r2SCAN with HSE06 band edges gives a Sb-on-Y antisite defect (SbY) in YMo<sub>2</sub>SbO<sub>9</sub> (#15) (at (0, 0.67, 0.25), Wyckoff 4e, for the growth condition that minimizes the defect's E<sub>f</sub>) (remark: further charges may be stable) a formation energy with Fermi level at valence band top (charge 0) of 0.74 eV.
r2SCAN+rVV10 with HSE06 band edges gives a N-on-As substitution (NAs) in monoclinic SiAs (4i site, fractional coordinates 0.33, 0, 0.33, growth regime where this defect forms most readily) a formation energy with Fermi level at valence band top (charge 0) of 1.65 eV and a formation energy with Fermi level at valence band top (charge -2) of 5.51 eV.
r2SCAN with HSE06 band edges gives interstitial La (La<sub>i</sub>) in La<sub>2</sub>Zr<sub>2</sub>O<sub>7</sub> (#12) (defect formation energy minimized over growth conditions) (remark: further charges may be stable) a formation energy with Fermi level at valence band top (charge -3) of 20.69 eV.
r2SCAN with HSE06 band edges gives interstitial Al (Al<sub>i</sub>) in chalcopyrite CuAlS<sub>2</sub> (defect formation energy minimized over growth conditions) a formation energy with Fermi level at valence band top (charge -3) of 15.62 eV.
r2SCAN with HSE06 band edges predicts that interstitial Se (Se<sub>i</sub>) in Na<sub>2</sub>PtSe<sub>2</sub> (#36) (defect formation energy minimized over growth conditions) (remark: further charges may be stable) has a formation energy with Fermi level at valence band top (charge 0) of 1.17 eV and a formation energy with Fermi level at valence band top (charge -2) of 5.66 eV.
r2SCAN+rVV10 with HSE06 band edges gives Se vacancy in MgZnSe2 (P3m1) (site 1a at 0 0 0.62, in the growth that favours it most) (remark: further charges may be stable) a formation energy with Fermi level at valence band top (charge +2) of -1.10 eV, a formation energy with Fermi level at valence band top (charge 0) of 2.51 eV, a formation energy with Fermi level at valence band top (charge -1) of 5.25 eV and a formation energy with Fermi level at valence band top (charge -2) of 7.89 eV.
r2SCAN with HSE06 band edges predicts that a Bi monovacancy (VBi) in alpha-Bi<sub>2</sub>O<sub>3</sub> (at (0.02, 0.18, 0.36), Wyckoff 4e, for the growth condition that minimizes the defect's E<sub>f</sub>) (remark: further charges may be stable) has a formation energy with Fermi level at valence band top (charge -3) of 6.25 eV.
r2SCAN with HSE06 band edges gives a Nd-on-Ca substitution (NdCa) in CaCuSb (#194) (defect formation energy minimized over growth conditions) a formation energy with Fermi level at valence band top (charge +1) of 0.76 eV and a formation energy with Fermi level at valence band top (charge 0) of 0.88 eV.